{"formula": "monoclinic ZrTe3(10-1)/orthorhombic P(010)", "xc": "r2SCAN+rVV10", "shortest distance across the interface [Å]": 3.19, "interface dipole [eV]": 0.11}
{"formula": "cubic ScAl3(110)/trigonal CaMg2N2(10-11)", "xc": "r2SCAN+rVV10", "shortest distance across the interface [Å]": 1.84, "interface dipole [eV]": 2.50}